Cu occupying a Si site at the coincidence-site-lattice Σ5 (310)[001] symmetric tilt boundary in fluorite CoSi2, area per solute atom of 0.89 nm²
functional: DFT (PBEsol)
remark: not checked against measurements
segregation energy from a substitutional site in bulk CoSi2 (negative if bound) (most stable site): -1.15 eV